Sc-doped wurtzite AlN with Sc on 33.3% of cation sites ((0001)-oriented film at +1% biaxial strain, single Al32Sc16N48 special quasirandom structure) was studied in DFT (r2SCAN) (remark: the same calculation in r2SCAN+rVV10 missed its lab check), where its high-frequency dielectric constant perpendicular to the c axis equals 4.97 and its out-of-plane optical dielectric constant (parallel to c) equals 5.23. the gas-phase TaI5 + Zn(C2H5)2 ligand-exchange product complex before dissociation into Ta(C2H5)I4 and Zn(C2H5)I (singlet spin state) was studied in ωB97X-D3(BJ), where its Zn–I separation for the bond created by the reaction equals 2.66 Å and its Mayer bond order of the Zn–I bond formed in the reaction equals 0.48. Within RPBE at r²SCAN's lattice, interstitial C in beta-Si3N4 [P63/m] (charge +3, Cs symmetry) is found to have a ⟨d(C–N)⟩ over 3 N neighbors of the defect C of 1.440 Å. Within ωB97M(2)//PBE0-D3(BJ), the gas-phase reaction Al(acac)Cl2 → Al(CH3C(O)CHC(CH2)O)Cl + HCl (acac: acetylacetonate) (remark: not checked against measurements) is found to have a ΔrH(298 K) of 293.6 kJ/mol.